antipolar orthorhombic (Pbca) Hf0.5Zr0.5O2 with N on 1.56% of the anion sites and F on 1.56% of the anion sites, relaxed lattice parameters and positions (zero stress), one Hf16Zr16O62NF SQS, no configurational averaging; r2SCAN+rVV10; average effective coordination number of Hf: 6.9; average length of bonds to Hf: 2.137 Å; average effective coordination number of Zr: 6.8; average length of bonds to Zr: 2.149 Å; average effective coordination number of O: 3.4; average length of bonds to O: 2.140 Å